formula & space group & system & theory & remark & result \\
\hline
Ca$_4$Y$_6$ZnGe$_6$ & P$\bar{3}$1m & - & DFT-r2SCAN & - & formation energy -0.8 eV/atom \\
Ba$_3$Fe$_2$O$_7$ & Ccce & - & r2SCAN+U & - & volume 14 Å³/atom \\
Hf$_2$ZrTi$_2$Os$_5$Ir$_5$Al$_5$ & I$\bar{4}$m2 & - & DFT-r2SCAN & - & shear modulus 141 GPa; Young's modulus 356 GPa \\
Ta$_3$Ga$_2$B$_4$ & Immm & (001)-oriented surface & DFT-r2SCAN & on (001), next to Ga & barrier to splitting adsorbed H2O in r2SCAN 0.42 eV; transition-state energy for splitting H2O in r2SCAN -0.09 eV; energy of H2O's fragments side by side in r2SCAN -1.24 eV \\
Ti$_{13}$Ir$_8$Sn$_3$O$_3$ & R$\bar{3}$m & (10$\bar{1}$4)-oriented surface & DFT-r2SCAN & - & surface energy 1.8 J/m2 \\
potassium phosphate tribasic & P2$_1$3 & - & DFT-HSE06 & - & theoretical least direct gap 5.98 eV \\
Sc3C2 & P2/m & - & DFT-r2SCAN & - & shear modulus 66 GPa; Young's modulus 163 GPa \\
Sc2AlC & P63/mmc & (20-21) surface & DFT-PBEsol & - & surface energy 1.2 J/m2 \\
RhTi$_2$Se$_4$ & C2/m & - & DFT-r2SCAN & - & net magnetic moment 0.0 μB/atom \\
HgCrO4 & P21/c & - & DFT-HSE06 & - & theoretical band gap 3.0 eV \\
Ac4AsP3 & Pm-3m & - & r2SCAN+rVV10 & - & formation energy -1.8 eV/atom \\
PdCu$_4$AgAu$_6$ & Pmmm & - & DFT-r2SCAN & - & net magnetic moment 0.0 μB/atom \\
Hf2Zr5B4N4 & R-3m & (01-18) surface & DFT-r2SCAN & - & surface energy 2.4 J/m2 \\
SrRhSn4 & Cmcm & (130) surface & DFT-r2SCAN & - & work function 4.2 eV \\
MgSn$_2$O$_5$ & Cmcm & ion: Cu, by: interstitial, directions: 1 & a learned potential (on structures that it relaxed and DFT didn't) & - & migration barrier for interstitial Cu along the easiest path, by a learned potential 1.37 eV \\
Ti3NbO6 & R3 & - & DFT-r2SCAN & - & volume 11 Å³/atom \\